DFT results

When RuCl₄* + H* → RuCl₃* + HCl* on Ru(0001) predosed to 11.8 H per nm² (surface cell area 1.02 nm²) is calculated with rev-vdW-DF2 (remark: the barrier may be too high, as the path starts above the reactants' lowest state; the barrier may be too low, as DFT didn't follow the whole path; DFT didn't follow the whole path), the breaking Ru-Cl bond distance at the TS is 2.57 Å, the Cl–H distance in the transition state, forming bond is 1.60 Å, the rigid-slab imaginary frequency at the first-order saddle point, given as a positive number is 758 cm⁻¹, the Q_ads^TS (Bader, net) is -0.72 e and the E_ZPE(TS) − E_ZPE(IS) is -0.12 eV.